Crystal	Case	Theory	Remark	Bond length Si-N [Å]	Shortest bond length Si-Si [Å]	Longest bond length Si-Si [Å]	Bond length Si-N (to the adsorbate) [Å]
Si(100)-2×1 surface saturated with H–Si–Si–NH$_{2}$ dimers, all oriented the same way within a row	surface Si atom (bonded to N and 2 Si, and to N of the adsorbate; 1.2 Å below the adsorbate-free surface's top heavy atom) beside reacted NF3 (split into N (on Si) and 3 × F (on Si)), θ = 0.85 nm⁻²	r2SCAN+rVV10	other products may be lower	1.71	2.40	2.42	1.76